First-principles data

DFT-r2SCAN run on Ti3MoCu2 [P4/mmm] finished: near-Fermi-level density of states (DOS, window half-width ≈ 0.2 eV) = 1.135 states/eV per atom, direction-averaged Drude plasma frequency = 4.288 eV, ħω_p,ab = 4.551 eV, free-carrier plasma energy in the c direction = 3.708 eV, ρ0λ averaged over transport directions = 9.139 10⁻¹⁶ Ω m², ρλ figure of merit for basal-plane transport = 7.814 10⁻¹⁶ Ω m²
BEEF-vdW run on NiPtAl2 [P4/mmm] finished: near-Fermi-level density of states (DOS, window half-width ≈ 0.2 eV) = 0.415 states/eV per atom, Fermi-surface average of vF = 6.728 10⁵ m/s
r²SCAN+rVV10 run on BaPt2 [Fd-3m] finished: near-Fermi-level density of states (DOS, window half-width ≈ 0.2 eV) = 0.508 states/eV per atom
DFT-r2SCAN run on L12 FePt3 [Pm-3m], +3% uniaxial strain along [110] (remark: not the ground state) finished: near-Fermi-level density of states (DOS, window half-width ≈ 0.2 eV) = 0.723 states/eV per atom, Fermi-surface average of vF = 4.231 10⁵ m/s, spin polarisation in the vicinity of the Fermi level = -25.04 %, largest single-site spin moment (m_max) = 3.580 μB, energy relative to the unstrained structure = 8.699 meV/atom, σ (uniaxial, tension positive) = 5.926 GPa [measured: unstrained FePt3 (Cu3Au type, Pm-3m): ordered moment = 3.3 μB (for Fe, atomically ordered, neutron diffraction)]
vdW-DF3-opt1 run on Ge7C [Cm] finished: near-Fermi-level density of states (DOS, window half-width ≈ 0.2 eV) = 0.073 states/eV per atom
DFT-r2SCAN run on Mo2Ru3 [I4/mmm] finished: near-Fermi-level density of states (DOS, window half-width ≈ 0.2 eV) = 1.110 states/eV per atom, direction-averaged Drude plasma frequency = 4.265 eV, ħω_p,ab = 4.410 eV, free-carrier plasma energy in the c direction = 3.959 eV, ρ0λ averaged over transport directions = 9.486 10⁻¹⁶ Ω m², ρλ figure of merit for basal-plane transport = 8.829 10⁻¹⁶ Ω m²
DFT-r2SCAN run on ScAgCuIn [F-43m] finished: near-Fermi-level density of states (DOS, window half-width ≈ 0.2 eV) = 0.361 states/eV per atom, Fermi-surface average of vF = 6.274 10⁵ m/s
DFT (LDA) run on hcp iridium finished: near-Fermi-level density of states (DOS, window half-width ≈ 0.2 eV) = 1.134 states/eV per atom, shear modulus (VRH average) = 167.6 GPa, E_VRH = 441.5 GPa, single-crystal elastic constant C11 = 687.6 GPa, single-crystal elastic constant C12 = 240.0 GPa, single-crystal elastic constant C13 = 268.5 GPa [measured: Ir (Fm-3m): shear modulus = 209.86 GPa; Ir (fcc, Fm-3m): Young's modulus = 530 GPa (approximate)]